According to RPBE, a single Sn adatom on Fe(100) has a d_min(adatom–Fe) at the saddle point of the lowest-energy hopping path of 2.57 Å, a height h at the TS of the most favorable hop, above the top atom of the clean surface of 1.77 Å, a Bader charge at the saddle point of the lowest-barrier hop of 0.01 e and an adatom spin moment magnitude (Hirshfeld) at the lowest-barrier hopping saddle point of 0.19 Bohr magnetons.